{"compound": "amorphous SiBCN with 8% H (modelled as Si28B24N54C8H10)", "system": "one N2 molecule, at one cell's bottleneck, centred 1.69 Å from the nearest atom of the undisturbed glass, closest contact N to H 1.77 Å, at the transition state", "method": "r2SCAN+rVV10", "remark": "the glass is a bond-switching model; for the intact gas, which may also react with the glass; what the saddle joins is unconfirmed; the top is approximate, as no saddle converged", "net Bader charge on the molecule [e]": -0.11, "intramolecular bond distance [Å]": 1.116, "Δr_max of the host atoms [Å]": 0.71, "glass strain energy [eV]": 0.28}
{"compound": "porous organosilicate glass (SiCOH) with two methyl groups to three Si (modelled as Si27C18O45H54)", "system": "one N2 molecule, at one cell's bottleneck, centred 2.56 Å from the nearest atom of the undisturbed glass, closest contact N to H 2.81 Å, at the transition state", "method": "r2SCAN+rVV10", "remark": "the glass is a bond-switching model; a lower path may be missing; the top is approximate, as no saddle converged", "net Bader charge on the molecule [e]": -0.01, "intramolecular bond distance [Å]": 1.112, "Δr_max of the host atoms [Å]": 0.27, "glass strain energy [eV]": 0.02}
{"compound": "sp²-bonded amorphous BN", "system": "one Cl2 molecule, lowest-energy interstitial site of one cell, centre 3.2 Å from the nearest pristine host atom, shortest contact with the host Cl···N 2.85 Å, static configuration", "method": "r2SCAN+rVV10", "remark": "the glass is a bond-switching model; for the intact gas, which may also react with the glass", "net Bader charge on the molecule [e]": -0.10, "intramolecular bond distance [Å]": 2.030, "Δr_max of the host atoms [Å]": 0.08, "glass strain energy [eV]": 0.02}
{"compound": "phosphosilicate glass with one P to eight Si (modelled as Si32P4O74)", "system": "one triplet O2 molecule, at one cell's bottleneck, in a ring of 9 Si, 1 P and 10 O atoms, centred 2.18 Å from the nearest atom of the undisturbed glass, closest contact O to O 2.55 Å, at the transition state", "method": "r2SCAN+rVV10", "remark": "the glass is a bond-switching model; the search can miss sites where the gas takes an electron or reacts", "net Bader charge on the molecule [e]": -0.05, "spin moment on the molecule normalized to the free-molecule value": 0.98, "intramolecular bond distance [Å]": 1.225, "Δr_max of the host atoms [Å]": 0.48, "glass strain energy [eV]": 0.29}
{"compound": "densified amorphous SiO2", "system": "one NO molecule, at one cell's bottleneck, in a ring of 8 Si and 8 O atoms, centred 1.93 Å from the nearest atom of the undisturbed glass, closest contact O to O 2.39 Å, at the transition state", "method": "r2SCAN+rVV10", "remark": "the glass is a bond-switching model; the search can miss sites where the gas takes an electron or reacts", "net Bader charge on the molecule [e]": -0.04, "spin moment on the molecule normalized to the free-molecule value": 0.95, "intramolecular bond distance [Å]": 1.164, "Δr_max of the host atoms [Å]": 0.53, "glass strain energy [eV]": 0.47}
{"compound": "organosilicate glass (SiCOH) with one methyl group to three Si (modelled as Si30C10O55H30)", "system": "one CO2 molecule, at one cell's lowest site, centred 2.32 Å from the nearest atom of the undisturbed glass, closest contact O to H 2.48 Å, at rest", "method": "r2SCAN+rVV10", "remark": "the glass is a bond-switching model", "net Bader charge on the molecule [e]": -0.03, "longest molecular bond length [Å]": 1.169, "Δr_max of the host atoms [Å]": 0.40, "glass strain energy [eV]": 0.04}
{"compound": "organosilicate glass (SiCOH) with CH2 as a quarter of its bridges (modelled as Si32C16O48H32)", "system": "one triplet O2 molecule, at one cell's bottleneck, in a ring of 8 Si, 2 C and 6 O atoms, centred 2.11 Å from the nearest atom of the undisturbed glass, closest contact O to H 2.23 Å, at the transition state", "method": "r2SCAN+rVV10", "remark": "the glass is a bond-switching model; the search can miss sites where the gas takes an electron or reacts", "net Bader charge on the molecule [e]": -0.04, "spin moment on the molecule normalized to the free-molecule value": 0.98, "intramolecular bond distance [Å]": 1.223, "Δr_max of the host atoms [Å]": 0.45, "glass strain energy [eV]": 0.22}
{"compound": "amorphous SiCN:H dielectric whose H atomic fraction is 39% (represented by Si36N22C28H54)", "system": "one Cl2 molecule, lowest-energy interstitial site of one cell, centre 1.72 Å from the nearest pristine host atom, shortest contact with the host Cl···N 2.32 Å, static configuration", "method": "r2SCAN+rVV10", "remark": "the glass is a bond-switching model; for the intact gas, which may also react with the glass", "net Bader charge on the molecule [e]": -0.29, "intramolecular bond distance [Å]": 2.140, "Δr_max of the host atoms [Å]": 0.82, "glass strain energy [eV]": 0.28}
{"compound": "amorphous phase of Si3N4", "system": "one N2 molecule, lowest-energy interstitial site of one cell, centre 2.43 Å from the nearest pristine host atom, shortest contact with the host N···Si 2.16 Å, static configuration", "method": "r2SCAN+rVV10", "remark": "a learned potential made the glass; for the intact gas, which may also react with the glass", "net Bader charge on the molecule [e]": -0.21, "intramolecular bond distance [Å]": 1.115, "Δr_max of the host atoms [Å]": 0.16, "glass strain energy [eV]": 0.30}
{"compound": "Si40O70 model of amorphous SiOₓ with x = 1.75", "system": "one H2 molecule, lowest-energy interstitial site of one cell, centre 3.14 Å from the nearest pristine host atom, shortest contact with the host H···O 2.94 Å, static configuration", "method": "r2SCAN+rVV10", "remark": "the glass is a bond-switching model", "net Bader charge on the molecule [e]": 0.01, "intramolecular bond distance [Å]": 0.747, "Δr_max of the host atoms [Å]": 0.02, "glass strain energy [eV]": 0.00}
{"compound": "amorphous phase of Si4O5N2", "system": "one H2 molecule, lowest-energy interstitial site of one cell, centre 2.83 Å from the nearest pristine host atom, shortest contact with the host H···O 2.67 Å, static configuration", "method": "r2SCAN+rVV10", "remark": "a learned potential made the glass", "net Bader charge on the molecule [e]": 0.01, "intramolecular bond distance [Å]": 0.747, "Δr_max of the host atoms [Å]": 0.04, "glass strain energy [eV]": 0.00}
{"compound": "hydrogen-free a-SiOC containing 9 at.% carbon (Si42C10O64 cell)", "system": "one H2 molecule, TS geometry, bottleneck site of one supercell, within a ring formed by 12 Si, 1 C and 11 O atoms, centred 2.84 Å from the closest atom of the undistorted network, shortest contact H···O = 2.49 Å", "method": "r2SCAN+rVV10", "remark": "the glass is a bond-switching model", "net Bader charge on the molecule [e]": 0.00, "intramolecular bond distance [Å]": 0.744, "Δr_max of the host atoms [Å]": 0.01, "glass strain energy [eV]": 0.00}
{"compound": "amorphous SiC:H with a hydrogen content of 42 at.% (simulation cell Si40C44H60)", "system": "one CO molecule, at one cell's bottleneck, in a ring of 9 Si and 9 C atoms, centred 1.53 Å from the nearest atom of the undisturbed glass, closest contact C to H 1.86 Å, at the transition state", "method": "r2SCAN+rVV10", "remark": "the glass is a bond-switching model; for the intact gas, which may also react with the glass; a lower path may be missing", "net Bader charge on the molecule [e]": -0.15, "intramolecular bond distance [Å]": 1.150, "Δr_max of the host atoms [Å]": 0.97, "glass strain energy [eV]": 0.78}
{"compound": "amorphous SiO2 network averaging 1/6 OH group per Si atom (model stoichiometry Si36O75H6)", "system": "one triplet O2 molecule, lowest-energy interstitial site of one cell, centre 3.07 Å from the nearest pristine host atom, shortest contact with the host O···H 2.84 Å, static configuration", "method": "r2SCAN+rVV10", "remark": "the glass is a bond-switching model; the search can miss sites where the gas takes an electron or reacts", "net Bader charge on the molecule [e]": -0.01, "spin moment on the molecule normalized to the free-molecule value": 0.99, "intramolecular bond distance [Å]": 1.225, "Δr_max of the host atoms [Å]": 0.04, "glass strain energy [eV]": 0.00}
{"compound": "amorphous SiCN:H dielectric whose H atomic fraction is 21% (represented by Si46N32C26H28)", "system": "one CH4 molecule, at rest in the lowest-energy site of one cell, centered 2.46 Å from the nearest atom of the pristine glass, shortest H–H contact 2.21 Å", "method": "r2SCAN+rVV10", "remark": "the glass is a bond-switching model; for the intact gas, which may also react with the glass", "net Bader charge on the molecule [e]": -0.01, "longest molecular bond length [Å]": 1.095, "Δr_max of the host atoms [Å]": 0.05, "glass strain energy [eV]": 0.01}
{"compound": "amorphous carbon hydrogenated to 36 at.% H (model composition C96H54)", "system": "one CO2 molecule, lowest-energy interstitial site of one cell, centre 2.05 Å from the nearest pristine host atom, shortest contact with the host O···H 2.27 Å, static configuration", "method": "r2SCAN+rVV10", "remark": "the glass is a bond-switching model; for the intact gas, which may also react with the glass", "net Bader charge on the molecule [e]": -0.07, "longest molecular bond length [Å]": 1.171, "Δr_max of the host atoms [Å]": 0.24, "glass strain energy [eV]": 0.11}
{"compound": "organosilica glass (SiCOH) with equimolar CH3 and Si (model composition Si22C22O33H66)", "system": "one NH3 molecule, at the transition state in the bottleneck of one cell, centered 1.5 Å from the nearest atom of the unperturbed glass, shortest contact H···H 2.00 Å", "method": "r2SCAN+rVV10", "remark": "the glass is a bond-switching model; one of the path's saddles is unconfirmed, so the barrier may be too low", "net Bader charge on the molecule [e]": 0.01, "longest molecular bond length [Å]": 1.021, "Δr_max of the host atoms [Å]": 2.02, "glass strain energy [eV]": 0.45}
{"compound": "a-Si:H with 10 at.% H (H12Si108 model)", "system": "one triplet O2 molecule, lowest-energy interstitial site of one cell, centre 2.8 Å from the nearest pristine host atom, shortest contact with the host O···Si 2.49 Å, static configuration", "method": "r2SCAN+rVV10", "remark": "a learned potential made the glass; the search can miss sites where the gas takes an electron or reacts; for the intact gas, which may also react with the glass; the gas is partly an ion, which semilocal DFT favours; some of the gas's spin passes to the glass", "net Bader charge on the molecule [e]": -0.54, "spin moment on the molecule normalized to the free-molecule value": 0.71, "intramolecular bond distance [Å]": 1.284, "Δr_max of the host atoms [Å]": 0.10, "glass strain energy [eV]": 0.03}
{"compound": "amorphous phase of HfSiO4", "system": "one H2 molecule, TS geometry, bottleneck site of one supercell, within a ring formed by 3 Hf, 2 Si and 5 O atoms, centred 2.06 Å from the closest atom of the undistorted network, shortest contact H···O = 2.22 Å", "method": "r2SCAN+rVV10", "remark": "a learned potential made the glass; the top is approximate, as no saddle converged", "net Bader charge on the molecule [e]": 0.00, "intramolecular bond distance [Å]": 0.743, "Δr_max of the host atoms [Å]": 0.32, "glass strain energy [eV]": 0.22}
{"compound": "amorphous SiOCN with 11% H (modelled as Si40O40N18C10H14)", "system": "one CH4 molecule, at one cell's lowest site, centred 2.79 Å from the nearest atom of the undisturbed glass, closest contact H to H 2.25 Å, at rest", "method": "r2SCAN+rVV10", "remark": "the glass is a bond-switching model", "net Bader charge on the molecule [e]": 0.00, "longest molecular bond length [Å]": 1.095, "Δr_max of the host atoms [Å]": 0.07, "glass strain energy [eV]": 0.00}
{"compound": "amorphous phase of Ta2O5", "system": "one H2O molecule, transition-state structure in the ring of 6 Ta and 6 O forming one cell's limiting constriction, whose centre lies 0.98 Å from the nearest atom of the undistorted network, shortest contact 1.75 Å from guest H to host O", "method": "r2SCAN+rVV10", "remark": "a learned potential made the glass; bonds of the glass change; for the intact gas, which may also react with the glass; a lower path may be missing; the top is approximate, as no saddle converged", "net Bader charge on the molecule [e]": 0.04, "longest molecular bond length [Å]": 0.985, "Δr_max of the host atoms [Å]": 1.47, "glass strain energy [eV]": 1.62}
{"compound": "amorphous phase of Al2SiO5", "system": "one H2O molecule, TS geometry, bottleneck site of one supercell, within a ring formed by 4 Al, 2 Si and 6 O atoms, centred 1.58 Å from the closest atom of the undistorted network, shortest contact H···O = 1.35 Å", "method": "r2SCAN+rVV10", "remark": "a learned potential made the glass; for the intact gas, which may also react with the glass; a lower path may be missing", "net Bader charge on the molecule [e]": -0.08, "longest molecular bond length [Å]": 1.030, "Δr_max of the host atoms [Å]": 0.82, "glass strain energy [eV]": 1.76}